Simulation summary

DFT (PBEsol) gives ordered SnSi<sub>0.5</sub>Ge<sub>1.5</sub>N<sub>4</sub> (space group No. 6) a mass per unit volume of 5.348 g/cm3, a mean nearest-neighbour (NN) spacing of 1.837 Å, an a of 8.120 Å, a unit-cell edge length b of 3.159 Å, a c of 8.127 Å and a conventional unit cell angle β of 117.5 deg. r2SCAN meta-GGA predicts that ordered Cs<sub>0.5</sub>Rb<sub>0.5</sub>CdBr<sub>3</sub> (space group No. 225) has a mass per unit volume of 4.536 g/cm3, a mean nearest-neighbour (NN) spacing of 2.993 Å, an a of 11.05 Å, a mean interatomic distance between cesium and its 12 nearest neighbouring atoms of 3.909 Å and a mean interatomic distance between rubidium and its 12 nearest neighbouring atoms of 3.909 Å.